| Crystal | Space group | Case | Theory | Remark | Formation energy [eV] |
|---|---|---|---|---|---|
| PtAs | P-3m1 | neutral Pt vacancy, 36-atom cell, As-rich | r²SCAN+SOC | doubtful: it includes the strain energy of another functional's geometry | 1.80 |
| MoAl12 | Im-3 | Al_Mo^×, 52-atom supercell, Mo-rich conditions | PET-OMat-S (machine-learned potential) | - | 2.56 |